Calculated properties

r2SCAN predicts that a neutral Ag vacancy in Ag3Sn3Ge2P6 [I-43m] (Ag-rich) has a formation enthalpy of 1.4 eV. r2SCAN gives a neutral V_O center in perovskite RhSrO3 [Pnma] (O-rich conditions) a formation enthalpy of 2.6 eV. r²SCAN+rVV10 predicts that a neutral Al vacancy in Ca3AlSb3 [Pnma] (Al-rich) has a formation enthalpy of 1.9 eV. r2SCAN gives a neutral V_Br center in orthorhombic Zn2HgAuAs2Br2 [Pmma] (Br-rich conditions) a formation enthalpy of 1.5 eV. r²SCAN+rVV10 predicts that a neutral V_Ag center in tetragonal silver zinc gallium selenide (AgZn2GaSe4) [I-42m] (Ag-rich conditions) has a formation enthalpy of 0.9 eV. r2SCAN predicts that a neutral V_O center in B1 CaO (O-rich conditions) has a formation enthalpy of 7.3 eV. r2SCAN predicts that a neutral V_Al center in tetragonal Fe-Pt-Al compound Fe2Pt3Al [P4/mmm] (Al-rich conditions) has a formation enthalpy of 1.5 eV. r2SCAN predicts that a neutral V_N center in tetragonal Ti4ON [I41md] (N-rich conditions) has a formation enthalpy of 4.0 eV. r2SCAN predicts that a neutral V_O center in trigonal barium iridium oxide (Ba4Ir2O9) [P-3m1] (O-rich conditions) has a formation enthalpy of 2.3 eV. r2SCAN predicts that a neutral V_Th center in hexagonal Th-Pd-Al compound ThPdAl [P-62m] (Th-rich conditions) has a formation enthalpy of 3.1 eV. r2SCAN gives a neutral V_Ag center in tetragonal GaInCuAgTe4 [I-4] (Ag-rich conditions) a formation enthalpy of 0.4 eV. r²SCAN+rVV10 predicts that a neutral V_Cd center in tetragonal potassium cadmium antimonide (KCd2Sb2) [P4/nmm] (Cd-rich conditions) has a formation enthalpy of 0.1 eV.